Computed values

crystal & system & functional & remark & average initial-state O 1s BE shift vs. the same atoms in the defect-free cell [eV] \\
\hline
amorphous InGaZnO4 of low density (4.75 g/cm³) & 7 non-hydroxyl O atoms (those within 4 Å of the defect) at interstitial H (charge +1; as a hydroxyl; nearest metals In at 2.6 Å, In at 2.6 Å, Zn at 3.7 Å, Zn at 3.7 Å and Zn at 3.8 Å) & r²SCAN & not checked against measurements; a learned potential made the glass; without the cell's charged background, about 0.2 eV higher per unit of positive charge & 0.01 \\
amorphous Ga2O3 & 12 O atoms (those within 4 Å of the defect) at an O vacancy holding one H (charge -1; as H on metal; the missing O was bonded to 3 Ga; nearest metals Ga at 1.8 Å, Ga at 1.9 Å, Ga at 2.4 Å, Ga at 3.3 Å and Ga at 3.6 Å) & r²SCAN & not checked against measurements; a learned potential made the glass; metals trap two of the electrons, and in HSE06 such forms are almost never as stable as charge +1; without the cell's charged background, about 0.2 eV higher per unit of positive charge & 0.27 \\
amorphous mixed oxide of indium, gallium and zinc in the atomic proportions 5:1:6 & 13 O atoms (those within 4 Å of the defect) at an O vacancy (charge +2; the missing O was bonded to 1 In, 1 Ga and 2 Zn; nearest metals Zn at 2.0 Å, Ga at 2.1 Å, In at 2.3 Å, Zn at 2.8 Å and Zn at 3.0 Å) & r²SCAN & not checked against measurements; a learned potential made the glass; without the cell's charged background, about 0.2 eV higher per unit of positive charge & 0.40 \\
amorphous In-Zn mixed oxide with a molar In-to-Zn ratio of 1:3 & 18 O atoms (those within 4 Å of the defect) at an O vacancy holding one H (charge -1; as H on metal; the missing O was bonded to 1 In and 3 Zn; nearest metals Zn at 1.5 Å, Zn at 1.7 Å, Zn at 1.8 Å, Zn at 2.6 Å and Zn at 2.9 Å) & r²SCAN & not checked against measurements; a learned potential made the glass; metals trap two of the electrons, and in HSE06 such forms are almost never as stable as charge +1; without the cell's charged background, about 0.2 eV higher per unit of positive charge & -0.06 \\
amorphous mixed oxide of indium, gallium and zinc in the atomic proportions 1:1:2 & 14 O atoms (those within 4 Å of the defect) at an O vacancy holding one H (charge -1; as H on metal; the missing O was bonded to 1 Ga and 2 Zn; nearest metals Zn at 1.6 Å, Zn at 1.9 Å, Ga at 2.0 Å, Zn at 2.9 Å and Ga at 3.3 Å) & r²SCAN & not checked against measurements; a learned potential made the glass; it may ionize in a larger cell; metals trap two of the electrons, and in HSE06 such forms are almost never as stable as charge +1; without the cell's charged background, about 0.2 eV higher per unit of positive charge & -0.09 \\
amorphous In-Ga mixed oxide with a molar In-to-Ga ratio of 1:2 & 13 non-hydroxyl O atoms (those within 4 Å of the defect) at interstitial H (charge +1; as a hydroxyl; nearest metals Ga at 2.3 Å, In at 2.5 Å, In at 2.5 Å, Ga at 2.7 Å and Ga at 2.9 Å) & r²SCAN & not checked against measurements; a learned potential made the glass; without the cell's charged background, about 0.2 eV higher per unit of positive charge & 0.12 \\
In$_2$O$_3$ with an amorphous structure & 11 O atoms (those within 4 Å of the defect) at an O vacancy (charge +2; the missing O was bonded to 4 In; nearest metals In at 2.5 Å, In at 2.6 Å, In at 2.6 Å, In at 2.8 Å and In at 3.3 Å) & r²SCAN & not checked against measurements; a learned potential made the glass; without the cell's charged background, about 0.2 eV higher per unit of positive charge & 0.14 \\